DFT results

| formula | space group | functional | result |
|---|---|---|---|
| C₁₆H₁₂I₂N₄O₂ | P1̄ | r2SCAN+rVV10 | distance between the nearest hydrogen and oxygen atoms 1.01 Å; distance between the nearest carbon and hydrogen atoms 1.08 Å; nearest-neighbour spacing d(N–N) 1.25 Å; distance between the nearest carbon and oxygen atoms 1.33 Å; distance between the nearest carbon and nitrogen atoms 1.34 Å; nearest-neighbour spacing d(C–C) 1.38 Å |
| strontium lanthanum aluminum oxide SrLa₂AlO | P4/mmm | r2SCAN+rVV10 | Re(ε) at 633 nm -6.0; imaginary part of the dielectric constant at a wavelength of 633 nm 17 |
| ytterbium rhodium carbide YbRh₃C | Pm3̄m | DFT (r2SCAN) | avg. Bader vol. (Yb) 13.4 Å³; avg. Bader vol. (Rh) 16.5 Å³; avg. Bader vol. (C) 7.6 Å³ |
| Ba6PtAu2In | R3 | DFT (r2SCAN) | mean atomic volume 45.1 Å³/atom |
| La-Ru-Pt-Sn compound La₃RuPt₂Sn₃ | P6̄2m | DFT (r2SCAN) | average Bader charge of La 1.50 e; average Bader charge of Ru -0.98 e; average Bader charge of Pt -1.55 e; average Bader charge of Sn -0.13 e |
| MgCuAu4Zn2 | R-3m | DFT (r2SCAN) | B_0 127 GPa |
| Rb2TeS2 | Cmc21 | r2SCAN+rVV10 | distance to the convex hull 0.0 meV/atom; cohesion energy 3.06 eV/atom; density 3.80 g/cm^3; formation energy E_f calculated with spin–orbit coupling (SOC) -0.994 eV/atom |
| manganese nickel germanide MnNi₁₄Ge | P4/mmm | DFT (r2SCAN) | ΔE_f -0.08 eV/atom |
| SrP8N14 | Cmcm | r2SCAN shifted to the HSE06 gap | index of refraction along a at a wavelength of 589 nm 1.99; RI at 589 nm (along b) 1.96; refractive index at 589 nm for light polarized along c 1.99 |
| Ba-Sr-Ni compound BaSr₂Ni | Cmcm | r2SCAN+rVV10 | imaginary part of the interband dielectric function at 3 eV 4.9; imaginary part of the interband dielectric function at 5 eV 2.0 |
| Ho3AlC | Pm-3m | DFT (r2SCAN) | imaginary part of the interband dielectric function at 0.5 eV 28; imaginary part of the interband dielectric function at 0.75 eV 21; imaginary part of the interband dielectric function at 1 eV 17; imaginary part of the interband dielectric function at 1.25 eV 16; imaginary part of the interband dielectric function at 1.5 eV 14; imaginary part of the interband dielectric function at 2 eV 16 |
| Mg-Au-Ga compound Mg₄AuGa₃ | P4/mmm | DFT (r2SCAN) | electric field gradient (EFG) V_zz at magnesium nuclei -0.39 ×10²¹ V/m²; EFG asymmetry parameter η at the Mg site 0.09; magnitude of the Mg quadrupole coupling constant 1.89 MHz; Mg NQR frequency ν_NQR (highest line) 0.565 MHz |
| Ba2(ClO2)4·7H2O | C2/c | r2SCAN+rVV10 | avg. Bader vol. (Ba) 23.4 Å³; avg. Bader vol. (H) 1.8 Å³; avg. Bader vol. (Cl) 18.4 Å³; avg. Bader vol. (O) 15.8 Å³ |
| La2Ni5Ga3 | Ibam | DFT (r2SCAN) | 400–700 nm absorption cross section per volume of a sphere in water in the small-particle limit 19 μm²/μm³; 700–1350 nm absorption cross section per volume of a sphere in water in the small-particle limit 4.6 μm²/μm³ |
| La-Ag-Zn-Ga compound La₂Ag₄ZnGa₃ | P4̄m2 | DFT (r2SCAN) | N_5d(E_F) of La in states/(eV·La atom) 1.27; N_4f(E_F) of La in states/(eV·La atom) 0.10; N_4d(E_F) of Ag in states/(eV·Ag atom) 0.090; N_3d(E_F) of Zn in states/(eV·Zn atom) 0.009; N_4s(E_F) of Ga in states/(eV·Ga atom) 0.037; N_4p(E_F) of Ga in states/(eV·Ga atom) 0.75 |
| BaMnCm₂S₅ | I4/mcm | DFT (r2SCAN) | ΔE_f -2.06 eV/atom |
| Ca-Y-Pt compound Ca₂Y₂Pt₃ | R3̄m | DFT (r2SCAN) | imaginary part of the interband dielectric function at 0.5 eV 42; imaginary part of the interband dielectric function at 0.75 eV 46; imaginary part of the interband dielectric function at 1 eV 38; imaginary part of the interband dielectric function at 1.25 eV 21; imaginary part of the interband dielectric function at 1.5 eV 17; imaginary part of the interband dielectric function at 2 eV 15 |
| Sc₂ZrNiCu₂Ga₃ | Amm2 | DFT (r2SCAN) | magnitude of the Zr quadrupole coupling constant 11.0 MHz; Zr NQR frequency ν_NQR (highest line) 3.11 MHz; electric field gradient (EFG) V_zz at nickel nuclei 3.02 ×10²¹ V/m²; EFG asymmetry parameter η at the Ni site 0.20; magnitude of the Ni quadrupole coupling constant 11.8 MHz; Ni NQR frequency ν_NQR (highest line) 5.95 MHz |
| Ta-V-Ni-Pt compound TaVNiPt | Pmmm | DFT (r2SCAN) | average Bader charge of Ta 1.05 e; average Bader charge of V 0.90 e; average Bader charge of Ni -0.42 e; average Bader charge of Pt -1.53 e |
| Ca-Ag-In compound CaAg₂In₃ | Immm | DFT (r2SCAN) | mean atomic volume 23.6 Å³/atom |
| calcium mercury antimonide Ca₂HgSb | Amm2 | r2SCAN+rVV10 | computed band gap in the presence of spin-orbit coupling 0.00 eV |
| Ti2V5Mo4 | C2/m | DFT (r2SCAN) | average Bader charge of Ti 1.04 e; average Bader charge of V 0.38 e; average Bader charge of Mo -0.99 e |
| Ba₂Ca₂BiSbSe | I4mm | r2SCAN shifted to the HSE06 gap+SOC | refractive index at 589 nm (E ⊥ c) 3.37; refractive index at 589 nm for light polarized along c 3.80 |
| RbH2I3O9 | P1 | DFT (r2SCAN) | r²SCAN bandgap excluding SOC 3.99 eV |